{"formula": "Ba2Au3Ga4Sb", "sg": "P-4m2", "xc": "r2SCAN", "crystal density [g cm⁻³]": 8.88}
{"formula": "LaBSe3", "sg": "P21/c", "xc": "r2SCAN", "electron effective mass at 3° from the a axis [mₑ]": 1.6, "effective mass of electrons along the crystallographic b axis [mₑ]": 1.8, "electron effective mass along a direction 3° from the reciprocal axis c* [mₑ]": 8.0}
{"formula": "ordered Sr0.5Ca0.5Po", "sg": "R-3m", "xc": "r2SCAN+rVV10", "mean net atomic charge of Sr from Bader analysis [e]": 1.45, "mean net atomic charge of Ca from Bader analysis [e]": 1.46, "mean net atomic charge of Po from Bader analysis [e]": -1.46}
{"formula": "CsScP2Se3S4", "sg": "C2", "xc": "HSE06", "calculated minimum direct band gap [eV]": 2.71, "calculated band gap with SOC [eV]": 2.68}
{"formula": "Ca3Mg2Cu2P4", "sg": "P-3m1", "xc": "r2SCAN", "m_n* parallel to the (001) plane [mₑ]": 0.49, "conduction-band effective mass along c [mₑ]": 3.4}
{"formula": "Sc6Ni2Ge", "sg": "Immm", "xc": "r2SCAN", "plasma frequency ω_p [eV]": 1.39, "rms band velocity at the Fermi level [×10⁵ m/s]": 1.63, "resistivity–mean free path product (ρλ) [×10⁻¹⁶ Ω m²]": 45.4, "ω_p,min [eV]": 1.27, "largest principal plasma frequency [eV]": 1.48, "product of bulk resistivity and mean free path (ρ_0λ) along the optimal axis [×10⁻¹⁶ Ω m²]": 41.2}
{"formula": "C8H13NO2", "sg": "P2_1", "xc": "HSE06", "calculated minimum direct band gap [eV]": 5.27, "calculated band gap with SOC [eV]": 5.15}
{"formula": "LiGd2Ru", "sg": "Fm-3m", "xc": "r2SCAN", "mean net atomic charge of Li from Bader analysis [e]": 0.82, "mean net atomic charge of Gd from Bader analysis [e]": 0.99, "mean net atomic charge of Ru from Bader analysis [e]": -2.79}
{"formula": "Ca6Si2NF", "sg": "Fm-3m", "xc": "r2SCAN", "energy above hull (E_hull) [meV atom⁻¹]": 0.0, "crystal binding energy relative to isolated atoms [eV/atom]": 3.99, "crystal density [g cm⁻³]": 2.53}
{"formula": "ZrCo2Ni", "sg": "Cmcm", "xc": "r2SCAN", "closest Co–Ni contact distance [Å]": 2.48, "closest Zr–Ni contact distance [Å]": 2.54}
{"formula": "Ru2FeGa", "sg": "Fm-3m", "xc": "r2SCAN", "11 component of the elastic stiffness tensor in Voigt notation [GPa]": 347, "12 component of the elastic stiffness tensor in Voigt notation [GPa]": 180, "44 component of the elastic stiffness tensor in Voigt notation [GPa]": 151}
{"formula": "NiCu4Au3", "sg": "I4/mmm", "xc": "r2SCAN", "mean net atomic charge of Ni from Bader analysis [e]": 0.10, "mean net atomic charge of Cu from Bader analysis [e]": 0.28, "mean net atomic charge of Au from Bader analysis [e]": -0.40}
{"formula": "C17H14O2", "sg": "Cc", "xc": "HSE06", "calculated VBM–CBM gap [eV]": 2.69}
{"formula": "LaTeF", "sg": "P-6m2", "xc": "r2SCAN", "ΔE_f [eV/atom]": -3.07}
{"formula": "Rb2Li2US4", "sg": "C2/m", "xc": "r2SCAN+rVV10", "total magnetic moment per atom [Bohr magnetons per atom]": 0.00}
{"formula": "Y6BiAs2Se3", "sg": "C2/m", "xc": "r2SCAN+rVV10", "remark": "metallic, and in good metals electrons carry most of the heat", "bulk-to-shear modulus ratio": 1.59, "longitudinal sound velocity [km s⁻¹]": 4.81, "transverse wave speed c_T [km s⁻¹]": 2.81, "average speed of sound [km s⁻¹]": 3.12, "Debye characteristic temperature [K]": 317, "minimum lattice thermal conductivity [W/(m K)]": 0.68}